First-principles data

Crystal & System & Theory & Remark & Transition level below conduction band (0/-1) [eV] \\
\hline
interstitial oxygen in amorphous indium zinc oxide (In:Zn = 5:1) & site where the 0 charge state forms a peroxide anion, one O coordinated to three In at 2.19, 2.20 and 2.64 Å, the other to two In at 2.13 and 2.29 Å & DD-PBE0 & a learned potential made the glass; not checked against measurements, and a related check on crystals missed; a single hole may be bound too weakly; one site in one model; includes a lasting rearrangement of the glass; a lower form of another sort isn't counted & 0.38 \\